DFT results

galena (lead(II) sulfide), gallium atom occupying a lead lattice site (Ga_{Pb}) by r2SCAN+rVV10 → Bader charge of the Ga atom (defect charge +1) 1.32 e, Bader charge of the Ga atom (defect charge -1) 0.59 e
GaN(0001), with three Cl for every four top Ga atoms, top Ga atom (originally bonded to 3 N and 2 Cl) carrying 1 dmae (the surface has 1 Cl fewer; dmae = 2-dimethylaminoethoxide), 1.05 nm² cell by r2SCAN+rVV10 (remark: the polar slab has an unscreened field) → Bader charge of the Ga atom 1.73 e, total Bader charge of the ligands -0.61 e, outward displacement of the Ga atom 0.04 Å, length of the Ga atom's shortest bond to the surface 1.96 Å, number of the Ga atom's remaining bonds to the surface 4
zinc-blende cadmium telluride in No. 216, gallium atom occupying a cadmium lattice site (Ga_{Cd}) by r2SCAN+rVV10 → Bader charge of the Ga atom (defect charge +1) 0.75 e
five-coordinate site of GaF3(01-12), top Ga atom (originally bonded to 5 F) carrying 2 acnac (the surface has 2 F fewer; acnac = 4-iminopent-2-en-2-olate), lateral cell area of 2.01 nm² by r2SCAN+rVV10 (remark: a state may be metastable) → Bader charge of the Ga atom 2.14 e, total Bader charge of the ligands -0.90 e, outward displacement of the Ga atom 0.35 Å, length of the Ga atom's shortest bond to the surface 1.87 Å, number of the Ga atom's remaining bonds to the surface 4